Computed values

[PBEsol ΔSCF on r2SCAN+rVV10 geometries] hydroxylated bixbyite Y2O3(111), with 3.1 bridging OH per nm², surface Y atom (bonded to 5 O, and to O of the adsorbate; 1.5 Å below the adsorbate-free surface's top heavy atom) beside reacted EtOH (split into C2H5O (on Y) and H (on O)), coverage 0.52 per nm² (remark: its lab check passed, but had no case like this; its calibration, in a metal, may not carry over; other products may be lower; less sure for a transition metal in a compound): Y 3d5/2 core-level binding energy (CLBE, from the surface's pre-adsorption vacuum level, aligned to one measured peak) = 159.98 eV